the gas-phase dissociative ionization e⁻ + Mg(OH)(OiPr) → Mg(OiPr) + OH⁺ + 2 e⁻
functional: PBE0-D3(BJ)//ωB97X-D3(BJ)
remark: not checked against measurements
thermochemical threshold energy at 0 K: 17.31 eV